DFT results

w-aluminum nitride, zirconium-for-aluminum substitution adjacent to a nitrogen self-interstitial, charge 0, atom: Zr with 6 N at 2.05 to 2.83 Å, part of the defect by HSE06 ΔSCF on r2SCAN geometries (remark: such values missed their lab check, which had only other elements) → Zr 3d binding energy minus that of zirconium substituting for aluminum in charge state +1 -1.20 eV
HfZrO4 (space group Pc), C on O's site next to La on Zr's site, polar orthorhombic phase, Hf and Zr in alternate (001) planes, charge -1, on the O site with 2 Hf at 2.13 to 2.25 Å and 2 Zr at 2.13 to 2.26 Å, atom: Zr with 6 O at 2.04 to 2.30 Å and 1 C at 2.13 Å, 2.1 Å from the defect by r2SCAN ΔSCF (remark: such values missed their lab check, which had only other elements) → Zr 3d BE shift vs. pristine crystal -1.22 eV, initial-state contribution to the Zr 3d core-level shift relative to the perfect crystal -0.93 eV, final-state relaxation contribution to the Zr 3d BE shift from the perfect-lattice value -0.29 eV